PBEsol predicts that a chlorine-on-sulfur substitution (Cl_S) in a sheet of TiSTe (under +3% of biaxial strain in its plane, 1 in 12) has a substitutional energy of -0.15 eV.